Calculations on hexagonal Laves phase YOs2 with RPBE + Boltzmann transport (remark: the same calculation in r2SCAN missed its lab check; the phonons aren't converged; the lattice has imaginary phonons at 295 K in one or more functionals; the mean free path is too short for Boltzmann transport to be reliable) yield a phonon-limited electrical resistivity along a at 673 K of 224 uOhm cm, a ρ_ph along the c axis at 673 K of 125 uOhm cm and a phonon-limited electrical resistivity at 673 K, averaged over directions of 177 uOhm cm.